Calculated properties

W₂MoS₄Te₂, neutral tellurium on the sulfur site (site 4 of 4) in a sheet, 27-atom host supercell, chemical potentials taken from the elemental phases | hybrid DFT (HSE06) (remark: doubtful: it includes the strain energy of another functional's geometry) | E_form 0.8 eV
TaNbMo₆ (space group P4/mmm), neutral niobium on the molybdenum site (site 3 of 3), 32-atom host supercell, chemical potentials taken from the elemental phases | rev-vdW-DF2 (remark: doubtful: it includes the strain energy of another functional's geometry) | E_form 0.1 eV
Y₅ZrSb₆ (space group C2/m), neutral zirconium on the yttrium site (site 2 of 3), 36-atom host supercell, chemical potentials taken from the elemental phases | r2SCAN+D3(BJ)-ATM | E_form 1.6 eV
Cd₆S₄SeTe (space group P3m1), neutral vacancy on the cadmium sublattice (site 4 of 6), 36-atom host supercell, chemical potentials taken from the elemental phases | r2SCAN+D3(BJ)-ATM (remark: doubtful: it includes the strain energy of another functional's geometry) | E_form 3.7 eV